monoclinic CaY2Te4 in P2/m, #10, (10-1)-oriented surface / r²SCAN / specific surface energy 0.4 J/m²
hexagonal Ta2V3Ge in P63/mmc, #194, (10-10)-oriented surface / BEEF-vdW, on RPBE's structures / adsorption energy ΔE_ads of CO calculated with the BEEF-vdW functional -3.08 eV
monoclinic Mo4O11 in Pc, #7 / r2SCAN+U / surface V_O formation energy 3.55 eV
Mn4Al11 in P-1, (012) surface / r²SCAN / specific surface energy 1.5 J/m²